First-principles data

Calculations on an O vacancy near the interface of nitrided SiO2 on the polar faces of 4H-SiC (2.3 Å into the amorphous SiO2 from interface 2, the C face, (000-1), of 4H-SiC against nitrided SiO2, at a site bonded to 2 Si) with r²SCAN (remark: one site in one model; a metastable level in HSE06; the same calculation in HSE06 missed its lab check) yield a thermodynamic transition level ε(+1/0) relative to the 4H-SiC valence band maximum of 0.22 eV.

Calculations on Sn on Ga's site next to interstitial F in wurtzite GaN [P63mc] (charge 0, atom: F with 5 Ga at 2.00 to 2.60 Å, 1 Sn at 2.04 Å and 6 N at 2.30 to 2.48 Å, part of the defect) with HSE06 ΔSCF on r2SCAN geometries (remark: such values missed their lab check, which had only other elements) yield a F 1s core-level shift with respect to F_N in the +2 charge state of -2.80 eV.